Simulation summary

(311) Zr6In2N surface in Fm-3m, cubic by DFT (r2SCAN) => specific surface energy 1.75 J/m^2
AlSb (111)B (F-43m)/GeSb2Te4 (0001) (R-3m) stack by r2SCAN+rVV10 => work of separation per unit area 0.421 J/m^2, minimum atom–atom distance between film and substrate 2.67 angstrom, potential step due to the interface dipole 0.412 eV
V solute in Cu at 600 K by DFT (r2SCAN) => grain boundary segregation free energy -0.330 eV, segregation energy at the most favourable site -0.405 eV, solute relaxation volume 3.91 Å³
SrF2 (111) (Fm-3m) on top of BeTe (111)B (F-43m), lattice match 2 by r2SCAN+rVV10 with HSE06 band edges => valence band discontinuity ΔE_v (positive if higher in SrF2) -5.23 eV, conduction band discontinuity ΔE_c (positive if higher in SrF2) 1.46 eV
Sr0.5Ca0.5SnO3/PbTiO3 on SrTiO3(001) by a dielectric-dependent hybrid with spin–orbit coupling => valence band discontinuity ΔE_v (positive if higher in Sr0.5Ca0.5SnO3) -1.91 eV, calculated band gap E_g of Sr0.5Ca0.5SnO3 5.00 eV, calculated band gap E_g of PbTiO3 2.41 eV
Gd3BiO3 (100) (C2/m)/GaP (100) (F-43m) stack by r2SCAN+rVV10 => work of separation per unit area 1.09 J/m^2, minimum atom–atom distance between film and substrate 1.90 angstrom, potential step due to the interface dipole -0.986 eV
R-3c LaAlO3(10-14) on Cmcm La3TaO7(001) by r2SCAN+rVV10 with HSE06 band edges => valence band discontinuity ΔE_v (positive if higher in LaAlO3) -0.557 eV, conduction band discontinuity ΔE_c (positive if higher in LaAlO3) -0.241 eV
Ti5B6 in Cmmm by DFT (r2SCAN) => E_form -0.95 eV per atom
FeCo (110) (Pm-3m)/BP (110) (F-43m) stack by r2SCAN+rVV10 (remark: this method failed a lab check: work of separation) => work of separation per unit area 3.13 J/m^2
In4Sn3O12 (100) (P-1) on top of AlNbO4 (110) (C2/m) by r2SCAN+rVV10 with HSE06 band edges => valence band discontinuity ΔE_v (positive if higher in In4Sn3O12) -0.0351 eV, conduction band discontinuity ΔE_c (positive if higher in In4Sn3O12) -2.37 eV
LiH (100) (Fm-3m) on top of LiCoO2 (10-14) (R-3m) by r2SCAN+rVV10 with HSE06 band edges => valence band discontinuity ΔE_v (positive if higher in LiH) -0.0608 eV, conduction band discontinuity ΔE_c (positive if higher in LiH) -0.351 eV
InGaAs (25% In)–In0.6875Al0.25Ga0.0625As heterointerface on In0.25Ga0.75As(001) by HSE06 with spin–orbit coupling => conduction band discontinuity ΔE_c (positive if higher in In0.6875Al0.25Ga0.0625As) 0.0453 eV, valence band discontinuity ΔE_v (positive if higher in In0.25Ga0.75As) 0.0107 eV, calculated band gap E_g of In0.25Ga0.75As 0.883 eV, calculated band gap E_g of In0.6875Al0.25Ga0.0625As 0.939 eV
Zn3Mn2O5 in Cmc21, orthorhombic by DFT (r2SCAN) => total magnetic moment per atom 0.00 μB per atom
Ti (0001) on a Ti2N (111) substrate by r2SCAN+rVV10 => interface separation energy 3.91 J/m^2, effective work of adhesion min(W_sep, 2γ_metal) 3.91 J/m^2, Young's contact angle 51.3 °, vertical distance across the interface 1.24 angstrom
Pt (111) (Fm-3m)/TeO2 (101) (P41212) stack by r2SCAN+rVV10 (remark: this method failed a lab check: work of separation) => work of separation per unit area 0.971 J/m^2
Y3CoNi2Al3 in P-62m, hexagonal by DFT (r2SCAN) => total magnetic moment per atom 0.00 μB per atom
BeO (11-20) (P63mc) on top of GeS (100) (Pnma), lattice match 2 by r2SCAN+rVV10 with HSE06 band edges => valence band discontinuity ΔE_v (positive if higher in BeO) -3.32 eV, conduction band discontinuity ΔE_c (positive if higher in BeO) 4.58 eV
CdS (110) (F-43m)/Bi2O2Te (103) (I4/mmm) stack by r2SCAN+rVV10 => work of separation per unit area 0.605 J/m^2, minimum atom–atom distance between film and substrate 2.22 angstrom, potential step due to the interface dipole 0.862 eV
RbCl (110) (Fm-3m)/CsS (011) (Immm) stack by r2SCAN+rVV10 => work of separation per unit area 0.277 J/m^2, minimum atom–atom distance between film and substrate 3.24 angstrom, potential step due to the interface dipole 0.355 eV
MgO (100) (Fm-3m) on top of Ca3PN (100) (Pm-3m) by r2SCAN+rVV10 with HSE06 band edges => valence band discontinuity ΔE_v (positive if higher in MgO) -3.78 eV, conduction band discontinuity ΔE_c (positive if higher in MgO) 1.30 eV
FePt (001) (P4/mmm)/MgO (100) (Fm-3m) stack by r2SCAN+rVV10 (remark: this method failed a lab check: work of separation) => work of separation per unit area 0.943 J/m^2
Rh (100) (Fm-3m)/ZrSi2 (010) (Cmcm) stack by r2SCAN+rVV10 => work of separation per unit area 6.36 J/m^2, minimum atom–atom distance between film and substrate 2.38 angstrom, contact potential difference Φ(Rh) − Φ(ZrSi2) -0.247 eV
GaAs (110) (F-43m)/SrZrO3 (001) (Pnma) stack by r2SCAN+rVV10 => work of separation per unit area 1.29 J/m^2, minimum atom–atom distance between film and substrate 1.91 angstrom, potential step due to the interface dipole 1.89 eV
YGe3 (001) (Cmcm)/MgO (100) (Fm-3m) stack by r2SCAN+rVV10 => minimum atom–atom distance between film and substrate 2.31 angstrom, potential step due to the interface dipole 1.18 eV